First-principles data

Task: estimate the r2SCAN result for Na2LaBiTe2S2 (space group P2/m) (remark: doubtful: the cell and its end members may not have kept one structure).
Answer: ΔE_mix vs. P2/m Na2LaBiTe4 and P2/m Na2LaBiS4 31.70 meV per atom